Crystal & Case & Functional & Result \\
\hline
AlN & Tc-for-Al substitution, charge -2, spin 2, about Cs symmetry, nucleus: N with 4 Al at 1.87 to 1.91 Å, 3.4 Å from the atom with the most spin, mean of 2 alike & HSE06 & a_iso(¹⁴N) 2.66 MHz; ¹⁴N anisotropic hyperfine constant b (A∥ = a + 2b) 0.37 MHz; ¹⁴N nuclear quadrupole coupling constant -0.06 MHz; atomic spin population (Voronoi partitioning) 0.033 electrons; site-projected net spin of s character (PAW sphere) 0.004 electrons; atomic p spin population ρp (PAW sphere) 0.014 electrons \\
c-BN & Zn-for-B substitution, charge +1, spin 1, about C3v symmetry, nucleus: N with 4 B at 1.56 to 1.57 Å, 2.39 Å from the atom with the most spin, mean of 6 alike & DD-PBE0 on HSE06 geometries & a_iso(¹⁴N) 1.95 MHz; ¹⁴N anisotropic hyperfine constant b (A∥ = a + 2b) 1.65 MHz; ¹⁴N nuclear quadrupole coupling constant 0.35 MHz; atomic spin population (Voronoi partitioning) 0.052 electrons \\